Computed values

crystal, space group, case, theory, theoretical band gap [eV]
AsTeS2, P1, -, HSE, 1.42
Cu4SnGeS6, P1, "SL with (m, n) = (2, 2)", HSE, 0.89
barium carbide, C2/m, -, B3LYP, 3.92
nickel tin antimonide NiSnSb2, P3m1, -, TASK, 0.00